transition-state theory on HSE06-D3(BJ)//r2SCAN+rVV10 with a CCSD(T) cluster correction gives the reaction Si2H6(g) → SiH3* + SiH3* (dissociative adsorption) at the two atoms of one dimer (bare Si and bare Si) on otherwise Cl-covered Si(001) with a (2×1) reconstruction (2.36 nm² cell) (remark: r2SCAN+rVV10 missed its lab check on barriers) a log10 r (r in s⁻¹ per free site), from the gas phase at 1 Torr and 400 °C of 2.2, a log10 r (r in s⁻¹ per free site), from the gas phase at 1 Torr and 600 °C of 2.1, a log10 r (r in s⁻¹ per free site), from the gas phase at 1 Torr and 800 °C of 2.1, a log10 r (r in s⁻¹ per free site), from the gas phase at 1 Torr and 1000 °C of 2.1, a log10 k_ads→TS (k in s⁻¹) at 400 °C of 8.3 and a log10 k_ads→TS (k in s⁻¹) at 600 °C of 9.1.